Pt2Ag4Au5 [C2/m] by r2SCAN => average Bader charge of Pt -0.16 e, average Bader charge of Ag 0.23 e, average Bader charge of Au -0.12 e
K2TlRuCl6 [P-1] by r²SCAN+rVV10 => average Bader charge of K 0.88 e, average Bader charge of Tl 0.76 e, average Bader charge of Ru 1.21 e, average Bader charge of Cl -0.62 e
Mg-Pd-Au compound Mg2Pd2Au3 [C2/m] by r2SCAN => average Bader charge of Mg 1.63 e, average Bader charge of Pd -0.50 e, average Bader charge of Au -0.75 e
Br2F4GeRb2 [I4/mmm] by r²SCAN+rVV10 => average Bader charge of Rb 0.89 e, average Bader charge of Ge 2.48 e, average Bader charge of Br -0.60 e, average Bader charge of F -0.76 e
C22H42Cl4N4Pd [C2/m] by r²SCAN+rVV10 => average Bader charge of N -1.31 e, average Bader charge of H 0.05 e, average Bader charge of Pd 0.64 e, average Bader charge of C 0.22 e, average Bader charge of Cl -0.58 e
gadolinium vanadate [I41/a] by r2SCAN => average Bader charge of Gd 2.26 e, average Bader charge of V 2.30 e, average Bader charge of O -1.14 e
C4H8CdF4MoN2O4 [P3221] by r²SCAN+rVV10 => average Bader charge of N -1.31 e, average Bader charge of H 0.40 e, average Bader charge of Cd 1.42 e, average Bader charge of Mo 2.94 e, average Bader charge of C 0.55 e, average Bader charge of O -1.06 e
YCu [Pm-3m] by r2SCAN => average Bader charge of Y 1.51 e, average Bader charge of Cu -1.51 e